Crystal	System	Method	¹⁷O hyperfine coupling (Axx + Ayy + Azz)/3 [MHz]	¹⁷O dipolar hyperfine coupling T (A∥ = a_iso + 2T) [MHz]	¹⁷O NQCC [MHz]	η	Voronoi atomic spin population ρ [electrons]	s-orbital spin population in the atom's PAW sphere [electrons]
m-HfO₂	Ca_Hf-N_O complex, charge 0, spin 1/2, on the O site with 3 Hf at a mean 2.08 Å, about C1 symmetry, nucleus: O with 3 Hf at 2.05 to 2.12 Å, 2.53 Å from the atom with the most spin	HSE06	-7.40	-5.21	-0.97	0.66	0.029	0.001